At the scalar-relativistic MP2 level, a pair of neutral Cs and Ta atoms in vacuum (lowest electronic state found, relative to the separate atoms) (remark: not checked against measurements; lacks spin-orbit coupling, which matters here; less sure, as one determinant describes the pair poorly) shows an interatomic potential at 2 Å of 5.939 eV and an interatomic potential at 2.2 Å of 2.462 eV. According to r2SCAN + transition-state theory, an O vacancy holding one H in amorphous In-Ga-Zn oxide (In:Ga:Zn = 5:1:6) (mean over sites) (remark: a learned potential made the glass; not checked against measurements; in r2SCAN it would probably ionise first at some sites) has a base-10 logarithm of the transition-state-theory rate (per second) for metal-bound H to hydroxyl conversion over the lowest barrier, q = +1, 100 °C of -0.1, a base-10 logarithm of the transition-state-theory rate (per second) for metal-bound H to hydroxyl conversion over the lowest barrier, q = +1, 250 °C of 3.7 and a base-10 logarithm of the transition-state-theory rate (per second) for metal-bound H to hydroxyl conversion over the lowest barrier, q = +1, 400 °C of 5.8.